Relaxed structures from a DFT study of a Ge dangling bond (backed by two Ge and one Si) near the interface of SiO2 on relaxed Si0.25Ge0.75(001)

They can include metastable forms and reference structures, such as a clean host or a free molecule. Learned potentials proposed many of the starting structures, and made any amorphous part.

A reaction's end (Ge70H4O72Si66, charge +1, net moment 1 μB), relaxed in r2SCAN:
212
Lattice="11.2212 0 0 0 11.2212 0 0.0683 0.5976 30.4881" pbc="T T T"
O 10.573 5.561 0.09
O 11.159 0.286 0.384
Ge 1.735 7.446 0.411
O 3.599 11.134 0.405
Ge 6.682 1.17 0.489
O 5.367 9.289 0.455
Si 4.793 4.814 0.689
Si 6.674 6.369 0.698
Si 0.967 1.494 0.791
Si 10.047 10.393 0.813
Si 9.639 4.475 0.861
Si 5.893 8.363 1.704
Si 2.795 0.422 1.754
Ge 11.125 8.427 1.758
Ge 5.658 2.925 1.915
Ge 2.927 5.828 1.864
Ge 8.335 0.202 2.045
Ge 11.06 3.039 2.1
Ge 8.27 5.679 2.298
H 0.712 8.968 3.072
Ge 4.177 1.599 3.345
Ge 1.456 4.411 3.328
Ge 4.324 7.262 3.285
Ge 7.045 9.817 3.317
Ge 9.765 7.177 3.445
Ge 9.717 1.609 3.515
Ge 1.77 10.221 3.467
Ge 6.984 4.157 3.601
Ge 5.604 11.304 4.701
Ge 0.026 0.185 4.803
Si 2.834 3.017 4.761
Ge 5.575 5.742 4.803
Ge 0.039 5.777 4.783
Si 2.984 8.612 4.797
Si 8.465 8.613 4.827
Si 8.443 2.939 4.997
Ge 1.472 7.232 6.13
Ge 7.007 1.488 6.203
Ge 1.454 1.627 6.171
Si 4.181 4.364 6.185
Si 9.862 4.381 6.217
Ge 7.065 7.165 6.161
Si 4.269 9.986 6.2
Si 9.861 9.964 6.181
Ge 2.859 0.164 7.569
Ge 0.03 2.997 7.599
Ge 5.596 2.96 7.564
Ge 2.823 5.775 7.569
Ge 8.467 5.767 7.592
Ge 0.035 8.595 7.577
Ge 5.654 8.59 7.574
Ge 8.471 11.34 7.59
Ge 4.216 1.584 9.031
Ge 9.845 1.571 9.006
Ge 7.055 4.334 8.995
Ge 1.444 4.372 9.024
Ge 4.226 7.193 8.989
Ge 9.839 7.195 9.02
Ge 1.458 9.977 9.014
Ge 7.069 9.954 9.023
Si 2.851 3 10.411
Si 8.473 2.968 10.391
Ge 11.22 5.744 10.422
Ge 5.615 5.752 10.387
Si 2.861 8.586 10.401
Si 8.447 8.587 10.411
Ge 0.03 11.377 10.429
Ge 5.648 11.378 10.42
Ge 1.469 1.614 11.808
Ge 7.09 1.602 11.804
Si 9.823 4.326 11.788
Si 4.219 4.368 11.78
Ge 1.456 7.16 11.772
Ge 7.035 7.181 11.778
Si 4.243 9.962 11.765
Si 9.814 9.962 11.756
Ge 11.186 8.544 13.101
Ge 11.245 3.008 13.227
Ge 5.662 3.056 13.171
Ge 2.83 5.716 13.213
Ge 8.425 5.721 13.151
Ge 5.592 8.571 13.195
Ge 2.912 11.388 13.158
Ge 8.49 11.367 13.195
Ge 1.396 9.961 14.425
Ge 4.345 1.606 14.585
Ge 9.846 1.603 14.646
Ge 9.837 7.083 14.558
Ge 4.144 7.186 14.641
Ge 7.088 9.919 14.584
Ge 1.452 4.341 14.737
Ge 7.002 4.463 14.693
Si 8.511 8.523 15.931
Si 2.67 8.598 15.919
Si 8.433 3.024 15.993
Ge 0.086 11.347 15.959
Ge 5.76 11.364 16
Si 2.89 2.871 16.052
Ge 11.243 5.814 16.142
Ge 5.566 5.919 16.149
Ge 3.776 10.368 17.036
Si 2.046 0.858 17.128
Si 10.311 9.508 17.109
Si 7.218 1.55 17.338
Si 0.841 7.836 17.253
Si 4.269 4.298 17.394
Si 7.06 7.389 17.432
Ge 9.907 4.207 17.5
H 10.929 3.161 17.971
O 8.431 0.894 18.265
O 7.739 6.272 18.39
O 3.298 5.083 18.504
O 6.492 8.554 18.455
H 3.978 10.015 18.504
Si 5.557 2.666 18.55
O 9.889 9.928 18.647
O 1.865 0.802 18.786
O 1.036 7.715 18.899
O 4.368 1.615 18.984
Si 8.887 5.514 19.236
Si 9.01 11.081 19.369
Si 2.928 1.591 19.724
O 0.891 5.232 19.655
O 2.27 3.046 19.844
Si 2.379 4.629 19.765
O 9.949 6.63 19.764
O 6.259 3.166 19.922
Si 0.331 6.721 19.968
Si 6.653 9.165 19.952
O 7.703 10.387 20.035
O 9.975 0.618 20.448
O 8.166 4.845 20.533
O 5.208 9.695 20.491
Si 6.721 4.267 20.992
O 5.581 5.415 21.026
O 7.149 8.009 20.994
O 3.183 0.998 21.187
O 2.982 5.12 21.169
O 3.974 7.506 21.258
O 0.675 7.185 21.471
Si 4.229 5.973 21.698
Si 4.417 8.988 21.729
Si 10.554 11.463 21.926
O 10.035 9.95 22.143
O 3.121 9.82 22.192
O 0.941 11.442 22.18
O 6.855 3.505 22.397
Si 2.55 11.334 22.37
Si 6.933 7.985 22.604
O 5.534 8.777 22.915
O 9.896 1.239 23.007
O 6.889 6.466 23.145
Si 0.51 6.92 23.052
O 11.015 5.502 23.349
O 4.235 5.828 23.31
O 8.148 8.66 23.382
Si 9.662 9.146 23.482
O 10.766 8.016 23.72
O 3.089 0.634 23.807
O 1.936 6.993 23.791
Si 6.568 3.051 23.914
O 5.181 2.242 24.056
Si 9.325 1.961 24.331
O 9.841 3.469 24.321
O 7.713 2.001 24.356
Si 3.21 6.293 24.475
Si 10.132 5.006 24.608
Si 7.172 5.922 24.649
O 6.572 4.419 24.807
O 8.775 5.855 24.823
O 9.666 10.093 24.757
Si 4.078 1.375 24.856
O 2.791 4.989 25.319
O 3.922 7.368 25.446
O 9.834 1.24 25.695
O 3.177 2.412 25.701
O 6.524 6.985 25.702
O 4.769 11.573 25.925
O 10.979 5.147 25.974
Si 10.234 10.924 25.975
O 0.626 10.773 26.102
Si 3.21 3.863 26.384
Si 5.187 7.582 26.429
O 5.217 9.149 26.86
O 4.649 4.18 27.05
Si 4.52 10.581 27.192
O 9.584 10.313 27.333
O 2.914 10.451 27.385
Si 1.426 11.032 27.489
O 2.18 3.853 27.608
Si 10.723 5.089 27.555
O 1.302 1.382 27.808
O 5.008 6.706 27.785
O 9.221 5.599 27.914
O 10.928 3.574 28.136
Si 5.229 5.151 28.192
O 0.568 6.114 28.241
O 6.792 4.746 28.328
Si 1.162 2.878 28.364
O 5.073 11.16 28.629
Si 10.294 9.77 28.673
O 0.638 10.229 28.665
O 10.319 8.173 28.888
Si 8.069 5.427 29.029
Si 0.167 7.084 29.473
O 4.507 4.948 29.633
O 7.542 6.825 29.718
H 7.452 2.332 29.751
O 1.537 2.851 29.933
O 9.481 10.417 29.914
O 8.679 4.467 30.211
Si 5.126 11.327 30.255

A reaction's end (Ge70H4O72Si66, charge +1, net moment 1 μB), relaxed in r2SCAN:
212
Lattice="11.2212 0 0 0 11.2212 0 0.0683 0.5976 30.4881" pbc="T T T"
O 10.644 5.528 0.067
O 11.126 0.336 0.34
Ge 1.665 7.571 0.44
O 5.356 9.268 0.436
O 3.576 11.106 0.446
Ge 6.687 1.128 0.501
Si 5.076 4.663 0.6
Si 6.756 6.401 0.676
Si 0.976 1.488 0.802
Si 9.664 4.489 0.846
Si 10.078 10.39 0.817
H 3.658 5.109 1.134
Si 5.872 8.354 1.693
Si 2.754 0.367 1.811
Ge 8.341 0.167 2.039
Ge 5.722 2.853 1.983
Ge 0.085 8.684 1.97
Ge 11.02 3.011 2.098
Ge 2.584 6.062 2.112
Ge 8.351 5.745 2.291
Ge 4.141 1.589 3.342
Ge 4.324 7.284 3.316
Ge 7.027 9.808 3.32
Ge 1.576 10.045 3.331
Ge 1.344 4.353 3.425
Ge 9.849 7.28 3.433
Ge 9.691 1.584 3.531
Ge 7.037 4.207 3.583
Ge 5.574 11.303 4.697
Ge 0.026 0.141 4.764
Si 2.819 2.998 4.784
Ge 5.57 5.729 4.802
Ge 11.2 5.808 4.839
Si 2.903 8.642 4.764
Si 8.455 8.615 4.833
Si 8.433 2.944 5
Ge 1.471 7.231 6.145
Ge 6.986 1.488 6.194
Ge 1.42 1.591 6.16
Si 4.167 4.361 6.188
Si 9.832 4.374 6.247
Ge 7.053 7.165 6.157
Si 4.225 9.979 6.18
Si 9.843 9.979 6.179
Ge 2.837 0.158 7.567
Ge 0.022 2.985 7.596
Ge 5.58 2.955 7.564
Ge 2.816 5.774 7.578
Ge 8.437 5.767 7.607
Ge 0.017 8.6 7.574
Ge 5.626 8.594 7.556
Ge 8.454 11.347 7.588
Ge 4.197 1.579 9.027
Ge 9.83 1.572 9.008
Ge 7.032 4.329 9.003
Ge 1.433 4.364 9.021
Ge 4.217 7.196 8.991
Ge 9.824 7.198 9.019
Ge 1.44 9.974 9.016
Ge 7.046 9.955 9.01
Si 2.838 2.997 10.411
Si 8.459 2.968 10.393
Ge 11.208 5.742 10.417
Ge 5.599 5.753 10.393
Si 2.848 8.587 10.401
Si 8.428 8.591 10.403
Ge 5.632 11.377 10.416
Ge 11.237 11.377 10.43
Ge 1.457 1.613 11.808
Ge 7.077 1.599 11.802
Si 9.811 4.327 11.787
Si 4.204 4.366 11.782
Ge 1.445 7.157 11.768
Ge 7.024 7.182 11.776
Si 4.231 9.962 11.765
Si 9.799 9.961 11.752
Ge 8.416 5.725 13.15
Ge 11.175 8.545 13.096
Ge 11.235 3.009 13.224
Ge 5.651 3.055 13.17
Ge 2.819 5.716 13.214
Ge 5.582 8.572 13.194
Ge 2.902 11.389 13.158
Ge 8.478 11.367 13.194
Ge 1.386 9.961 14.422
Ge 4.337 1.606 14.586
Ge 9.838 1.602 14.641
Ge 9.83 7.086 14.557
Ge 4.137 7.186 14.64
Ge 7.08 9.919 14.585
Ge 1.441 4.341 14.735
Ge 6.994 4.464 14.69
Si 8.507 8.527 15.933
Si 2.662 8.598 15.915
Si 2.881 2.873 16.05
Si 8.428 3.025 15.988
Ge 0.079 11.348 15.957
Ge 5.755 11.366 16.003
Ge 11.236 5.817 16.138
Ge 5.562 5.923 16.148
Ge 3.769 10.369 17.033
Si 2.039 0.859 17.127
Si 10.308 9.512 17.112
Si 7.22 1.552 17.338
Si 0.836 7.837 17.25
Si 4.266 4.298 17.387
Si 7.061 7.39 17.433
Ge 9.903 4.207 17.494
H 10.926 3.161 17.963
O 8.434 0.905 18.27
O 7.742 6.274 18.391
Si 5.554 2.667 18.541
O 3.304 5.081 18.507
O 6.497 8.556 18.456
H 3.971 10.01 18.501
O 9.895 9.939 18.652
O 1.862 0.802 18.785
O 1.037 7.711 18.895
O 4.367 1.611 18.968
Si 8.889 5.51 19.233
Si 9.015 11.091 19.375
Si 2.933 1.587 19.718
O 0.899 5.227 19.656
O 2.277 3.041 19.848
Si 2.386 4.624 19.767
O 9.954 6.623 19.767
O 6.241 3.175 19.916
Si 0.336 6.716 19.965
Si 6.662 9.169 19.952
O 7.707 10.396 20.036
O 9.976 0.629 20.459
O 8.168 4.835 20.526
O 5.216 9.693 20.494
Si 6.719 4.269 20.987
O 5.593 5.43 21.028
O 7.167 8.017 20.994
O 3.201 0.99 21.179
O 2.992 5.113 21.172
O 3.97 7.505 21.254
O 0.686 7.181 21.466
Si 4.234 5.975 21.697
Si 4.424 8.983 21.727
Si 10.567 11.476 21.933
O 3.13 9.816 22.193
O 10.046 9.966 22.155
O 0.957 11.449 22.172
O 6.845 3.5 22.388
Si 2.564 11.333 22.364
Si 6.95 7.99 22.602
O 5.541 8.763 22.912
O 9.932 1.259 23.024
Si 0.513 6.912 23.045
O 6.931 6.469 23.142
O 11.01 5.496 23.334
O 4.246 5.833 23.31
O 8.152 8.684 23.385
Si 9.673 9.153 23.487
O 10.768 8.009 23.709
O 3.108 0.631 23.799
O 1.935 6.974 23.795
Si 6.58 3.055 23.91
O 5.198 2.242 24.076
O 7.732 2.01 24.341
Si 9.343 1.969 24.348
O 9.869 3.474 24.38
Si 3.222 6.297 24.476
Si 10.161 5.018 24.623
Si 7.201 5.929 24.649
O 6.599 4.427 24.795
O 9.696 10.085 24.772
Si 4.087 1.368 24.857
O 8.801 5.862 24.855
O 2.832 4.999 25.345
O 3.931 7.392 25.43
O 9.818 1.235 25.714
O 3.173 2.408 25.688
O 6.535 6.997 25.69
O 4.765 11.564 25.935
O 11.054 5.197 25.959
Si 10.238 10.926 25.994
O 0.632 10.808 26.126
Si 3.266 3.852 26.38
Si 5.194 7.585 26.418
O 5.223 9.141 26.885
O 4.744 4.128 26.982
Si 4.515 10.574 27.204
O 9.59 10.308 27.348
O 2.911 10.428 27.39
Si 10.835 5.136 27.545
Si 1.438 11.045 27.512
O 2.298 3.852 27.657
O 5.013 6.664 27.75
O 1.365 1.396 27.843
O 9.344 5.662 27.919
O 11.027 3.619 28.12
Si 5.347 5.116 28.094
O 6.93 4.801 28.172
O 0.675 6.162 28.24
Si 1.241 2.898 28.392
O 5.05 11.169 28.642
Si 10.302 9.768 28.689
O 0.641 10.246 28.683
O 10.343 8.168 28.876
Si 8.15 5.476 28.977
Si 0.203 7.103 29.475
O 4.731 4.824 29.574
O 7.576 6.857 29.67
H 7.424 2.343 29.767
O 9.487 10.394 29.935
O 1.579 2.877 29.969
O 8.69 4.509 30.187
Si 5.092 11.32 30.272

A reaction's end (Ge70H4O72Si66, charge +1, net moment 1 μB), relaxed in r2SCAN:
212
Lattice="11.2212 0 0 0 11.2212 0 0.0683 0.5976 30.4881" pbc="T T T"
O 10.568 5.542 0.065
O 11.145 0.308 0.33
Ge 1.666 7.475 0.395
O 5.387 9.304 0.425
O 3.574 11.109 0.436
Ge 6.678 1.167 0.485
Si 4.823 4.784 0.696
Si 6.687 6.37 0.706
Si 0.971 1.479 0.799
Si 10.092 10.365 0.804
Si 9.625 4.487 0.866
Ge 2.701 5.6 1.61
Si 5.931 8.387 1.657
Si 2.766 0.375 1.809
Ge 5.686 2.917 1.932
Ge 0.119 8.647 1.946
Ge 8.344 0.173 2.015
Ge 10.998 2.992 2.089
Ge 8.32 5.756 2.308
H 3.244 6.461 2.911
Ge 4.18 1.593 3.323
Ge 1.381 4.318 3.348
Ge 7.055 9.818 3.332
Ge 1.592 10.032 3.308
Ge 9.869 7.27 3.414
Ge 4.513 7.438 3.437
Ge 9.69 1.564 3.529
Ge 7.033 4.19 3.577
Ge 5.598 0.096 4.698
Ge 0.044 0.13 4.752
Si 2.838 2.988 4.755
Ge 5.625 5.72 4.847
Ge 0.034 5.792 4.774
Si 8.493 8.613 4.829
Si 2.919 8.682 4.797
Si 8.446 2.941 4.993
Ge 1.44 1.591 6.144
Ge 1.492 7.216 6.128
Ge 7.008 1.492 6.201
Si 4.168 4.357 6.183
Si 9.871 4.379 6.21
Ge 7.099 7.179 6.179
Si 4.255 10.008 6.198
Si 9.866 9.979 6.179
Ge 2.853 0.174 7.575
Ge 0.04 2.985 7.579
Ge 5.594 2.96 7.561
Ge 2.83 5.773 7.579
Ge 8.484 5.762 7.602
Ge 0.041 8.593 7.564
Ge 5.648 8.601 7.563
Ge 8.474 11.346 7.59
Ge 4.215 1.589 9.034
Ge 9.851 1.575 9.002
Ge 7.058 4.333 8.993
Ge 1.445 4.361 9.017
Ge 4.235 7.196 8.988
Ge 9.852 7.198 9.021
Ge 1.459 9.972 9.01
Ge 7.067 9.959 9.016
Si 2.852 3.002 10.414
Si 8.477 2.969 10.388
Ge 11.228 5.74 10.419
Ge 5.622 5.754 10.387
Si 2.866 8.587 10.399
Si 8.449 8.59 10.403
Ge 0.033 11.376 10.424
Ge 5.648 11.381 10.418
Ge 1.471 1.612 11.807
Ge 7.094 1.602 11.801
Si 9.826 4.327 11.786
Si 4.222 4.371 11.78
Ge 1.462 7.157 11.769
Ge 7.041 7.183 11.776
Si 4.246 9.963 11.764
Si 9.816 9.963 11.752
Ge 8.43 5.723 13.15
Ge 11.189 8.543 13.096
Ge 11.247 3.007 13.224
Ge 5.665 3.057 13.169
Ge 2.835 5.718 13.214
Ge 5.596 8.573 13.193
Ge 2.914 11.387 13.158
Ge 8.493 11.367 13.193
Ge 1.398 9.96 14.424
Ge 4.347 1.607 14.583
Ge 9.848 1.603 14.645
Ge 9.842 7.084 14.558
Ge 4.149 7.189 14.642
Ge 7.092 9.921 14.583
Ge 1.453 4.342 14.735
Ge 7.005 4.464 14.691
Si 8.513 8.524 15.931
Si 2.671 8.598 15.92
Si 2.891 2.872 16.049
Si 8.436 3.026 15.992
Ge 0.088 11.346 15.958
Ge 5.762 11.367 16
Ge 11.247 5.815 16.143
Ge 5.57 5.92 16.148
Ge 3.778 10.37 17.034
Si 2.047 0.859 17.125
Si 10.314 9.507 17.108
Si 7.22 1.553 17.337
Si 0.844 7.836 17.258
Si 4.271 4.299 17.39
Si 7.065 7.388 17.434
Ge 9.91 4.207 17.501
H 10.932 3.16 17.97
O 8.432 0.894 18.263
O 7.744 6.27 18.39
Si 5.557 2.669 18.549
O 3.302 5.085 18.503
O 6.495 8.549 18.46
H 3.98 10.016 18.503
O 9.888 9.926 18.646
O 1.866 0.803 18.782
O 1.036 7.715 18.905
O 4.37 1.613 18.979
Si 8.889 5.51 19.239
Si 9.01 11.079 19.367
Si 2.931 1.591 19.72
O 0.897 5.232 19.658
O 2.275 3.046 19.84
Si 2.384 4.629 19.764
O 9.951 6.626 19.769
O 6.246 3.177 19.923
Si 0.332 6.719 19.974
Si 6.655 9.164 19.956
O 7.702 10.389 20.033
O 9.976 0.616 20.445
O 8.165 4.841 20.534
O 5.209 9.692 20.494
Si 6.716 4.274 20.995
O 5.586 5.431 21.032
O 7.154 8.014 21.003
O 3.184 0.998 21.184
O 2.989 5.116 21.169
O 3.965 7.509 21.264
O 0.674 7.179 21.478
Si 4.228 5.977 21.704
Si 4.415 8.989 21.732
Si 10.552 11.461 21.923
O 10.036 9.947 22.143
O 3.121 9.825 22.194
O 0.939 11.446 22.175
O 6.84 3.51 22.4
Si 2.547 11.338 22.367
Si 6.935 7.991 22.612
O 5.531 8.776 22.919
O 9.888 1.235 23.002
Si 0.509 6.921 23.061
O 6.897 6.472 23.156
O 4.232 5.83 23.316
O 11.023 5.501 23.367
O 8.142 8.677 23.393
Si 9.662 9.153 23.487
O 10.758 8.014 23.723
O 3.082 0.643 23.803
O 1.936 7.003 23.799
Si 6.559 3.055 23.917
O 5.165 2.261 24.07
O 7.693 1.986 24.343
Si 9.306 1.962 24.318
O 9.796 3.477 24.283
Si 3.209 6.3 24.482
Si 10.125 4.998 24.612
Si 7.18 5.928 24.66
O 6.587 4.421 24.813
O 8.783 5.87 24.842
O 9.681 10.104 24.758
Si 4.063 1.383 24.859
O 2.785 5 25.332
O 3.924 7.377 25.448
O 9.819 1.259 25.689
O 3.154 2.416 25.702
O 6.526 6.99 25.711
O 4.751 11.576 25.927
O 10.97 5.083 25.983
Si 10.228 10.946 25.979
O 0.62 10.812 26.112
Si 3.199 3.865 26.389
Si 5.187 7.589 26.434
O 5.217 9.154 26.872
O 4.643 4.173 27.048
Si 4.505 10.583 27.194
O 9.575 10.335 27.336
O 2.902 10.429 27.381
Si 1.422 11.028 27.505
O 2.178 3.853 27.622
Si 10.725 5.059 27.566
O 5.004 6.702 27.785
O 1.331 1.372 27.861
O 9.224 5.573 27.926
O 10.938 3.557 28.177
Si 5.233 5.147 28.183
O 0.565 6.106 28.227
O 6.794 4.738 28.309
Si 1.179 2.874 28.4
O 5.04 11.183 28.63
Si 10.279 9.758 28.666
O 0.628 10.204 28.661
O 10.289 8.154 28.837
Si 8.061 5.416 29.03
Si 0.138 7.084 29.447
O 4.531 4.942 29.635
H 7.449 2.318 29.741
O 7.518 6.815 29.71
O 9.485 10.383 29.926
O 1.572 2.872 29.967
O 8.647 4.472 30.234
Si 5.094 11.35 30.257

A reaction's end (Ge70H4O72Si66, charge +1, net moment 1 μB), relaxed in r2SCAN:
212
Lattice="11.2212 0 0 0 11.2212 0 0.0683 0.5976 30.4881" pbc="T T T"
O 10.612 5.548 0.106
O 11.141 0.381 0.323
Ge 1.817 7.438 0.389
O 3.551 11.095 0.423
Ge 6.602 1.219 0.489
O 5.382 9.306 0.464
Si 4.808 4.823 0.699
Si 6.686 6.382 0.715
Si 9.877 10.665 0.654
Si 1 1.536 0.814
Si 9.65 4.489 0.877
H 10.489 9.386 1.373
Si 5.889 8.366 1.71
Si 2.761 0.364 1.802
Ge 5.637 2.954 1.945
Ge 2.947 5.815 1.867
Ge 8.248 0.294 2.072
Ge 11.062 3.054 2.122
Ge 0.347 8.328 2.144
Ge 8.305 5.718 2.311
Ge 4.168 1.582 3.332
Ge 1.47 4.407 3.349
Ge 4.326 7.259 3.296
Ge 7.054 9.801 3.317
Ge 1.607 10.039 3.337
Ge 9.731 1.613 3.536
Ge 9.824 7.179 3.503
Ge 7.01 4.178 3.6
Ge 5.598 11.295 4.695
Ge 0.029 0.119 4.76
Si 2.841 2.99 4.766
Ge 0.058 5.743 4.837
Ge 5.579 5.736 4.807
Si 2.938 8.611 4.761
Si 8.481 8.613 4.843
Si 8.439 2.936 5.006
Ge 1.436 1.589 6.14
Ge 1.489 7.222 6.147
Ge 6.999 1.478 6.201
Si 4.183 4.352 6.184
Si 9.858 4.357 6.243
Ge 7.063 7.161 6.161
Si 4.242 9.969 6.173
Si 9.86 9.969 6.192
Ge 2.852 0.152 7.556
Ge 0.034 2.962 7.595
Ge 5.594 2.952 7.566
Ge 2.831 5.761 7.579
Ge 8.465 5.763 7.598
Ge 0.036 8.588 7.578
Ge 5.638 8.586 7.559
Ge 8.465 11.338 7.595
Ge 4.208 1.572 9.023
Ge 9.842 1.559 9.014
Ge 7.053 4.326 8.996
Ge 1.443 4.352 9.017
Ge 4.229 7.185 8.992
Ge 9.839 7.19 9.022
Ge 7.057 9.946 9.014
Ge 1.458 9.97 9.013
Si 2.849 2.988 10.409
Si 8.472 2.963 10.392
Ge 5.616 5.745 10.39
Ge 11.22 5.731 10.416
Si 2.862 8.578 10.4
Si 8.44 8.582 10.405
Ge 0.03 11.365 10.432
Ge 5.641 11.37 10.415
Ge 1.467 1.606 11.808
Ge 7.085 1.595 11.8
Si 9.822 4.321 11.787
Si 4.215 4.36 11.778
Ge 1.454 7.15 11.768
Ge 7.034 7.176 11.778
Si 4.24 9.955 11.765
Si 9.809 9.953 11.754
Ge 8.427 5.719 13.149
Ge 11.184 8.536 13.098
Ge 11.244 3.003 13.225
Ge 5.659 3.05 13.169
Ge 2.829 5.71 13.212
Ge 5.591 8.566 13.195
Ge 2.909 11.381 13.158
Ge 8.487 11.362 13.192
Ge 1.393 9.955 14.423
Ge 4.341 1.602 14.583
Ge 9.845 1.597 14.643
Ge 9.835 7.08 14.561
Ge 4.144 7.181 14.639
Ge 7.087 9.916 14.584
Ge 1.448 4.337 14.735
Ge 7.001 4.461 14.686
Si 8.511 8.523 15.934
Si 2.669 8.592 15.917
Si 2.887 2.867 16.048
Si 8.431 3.023 15.986
Ge 0.086 11.342 15.958
Ge 5.759 11.364 15.999
Ge 11.242 5.812 16.142
Ge 5.571 5.918 16.145
Ge 3.776 10.365 17.031
Si 2.045 0.854 17.13
Si 10.312 9.507 17.112
Si 7.219 1.552 17.334
Si 0.841 7.833 17.254
Si 4.274 4.293 17.382
Si 7.061 7.39 17.436
Ge 9.903 4.204 17.496
H 10.921 3.155 17.968
O 8.437 0.898 18.255
O 7.742 6.277 18.395
Si 5.557 2.665 18.547
O 3.31 5.089 18.492
O 6.489 8.555 18.459
H 3.984 10.008 18.498
O 9.892 9.932 18.65
O 1.87 0.797 18.788
O 1.038 7.71 18.9
O 4.378 1.6 18.979
Si 8.887 5.509 19.236
Si 9.013 11.089 19.365
O 0.9 5.219 19.633
Si 2.938 1.588 19.72
Si 2.392 4.629 19.75
O 2.29 3.046 19.829
O 9.956 6.618 19.768
O 6.234 3.186 19.923
Si 0.338 6.704 19.961
Si 6.652 9.176 19.952
O 7.701 10.4 20.028
O 9.973 0.636 20.442
O 8.164 4.84 20.532
O 5.208 9.708 20.493
Si 6.71 4.284 20.99
O 5.59 5.451 21.023
O 7.151 8.027 21
O 3.188 1.01 21.191
O 2.992 5.125 21.154
O 3.958 7.525 21.25
O 0.696 7.141 21.468
Si 4.226 5.993 21.687
Si 4.411 9.002 21.727
Si 10.553 11.472 21.917
O 10.057 9.945 22.101
O 3.118 9.838 22.197
O 0.94 11.468 22.183
O 6.827 3.525 22.398
Si 2.548 11.352 22.375
Si 6.934 8.01 22.609
O 5.524 8.783 22.915
O 9.879 1.234 23.007
Si 0.514 6.889 23.047
O 6.913 6.494 23.157
O 4.234 5.849 23.299
O 11.042 5.466 23.371
O 8.136 8.722 23.378
Si 9.674 9.145 23.439
O 10.728 7.971 23.671
O 3.084 0.654 23.813
O 1.93 7.002 23.805
Si 6.554 3.074 23.917
O 5.165 2.272 24.079
O 7.695 2.014 24.342
Si 9.306 1.957 24.331
O 9.84 3.458 24.348
Si 3.217 6.308 24.473
Si 10.143 4.994 24.629
Si 7.188 5.941 24.659
O 9.764 10.1 24.7
O 6.575 4.442 24.809
O 8.79 5.856 24.835
Si 4.066 1.391 24.87
O 2.814 5 25.32
O 3.933 7.383 25.441
O 9.788 1.224 25.699
O 3.163 2.421 25.726
O 6.538 7.007 25.71
Si 10.255 10.923 25.949
O 4.759 11.584 25.936
O 10.986 5.14 25.999
O 0.647 10.853 26.113
Si 3.222 3.879 26.394
Si 5.192 7.596 26.433
O 5.207 9.161 26.873
O 4.665 4.18 27.058
Si 4.511 10.595 27.206
O 9.601 10.232 27.266
O 2.905 10.477 27.41
Si 1.428 11.085 27.513
O 2.195 3.901 27.623
Si 10.737 5.133 27.582
O 5.012 6.71 27.783
O 1.319 1.429 27.865
O 9.23 5.631 27.932
O 10.961 3.637 28.207
Si 5.244 5.159 28.197
O 0.555 6.207 28.235
O 6.808 4.76 28.33
Si 1.196 2.933 28.411
O 5.062 11.173 28.644
Si 10.281 9.795 28.656
O 0.616 10.268 28.666
Si 8.077 5.445 29.043
O 10.296 8.23 29.017
Si 0.169 7.122 29.518
O 4.529 4.957 29.64
O 7.544 6.841 29.73
H 7.414 2.346 29.757
O 9.412 10.561 29.798
O 1.603 2.908 29.974
O 8.687 4.485 30.226
Si 5.085 11.333 30.272
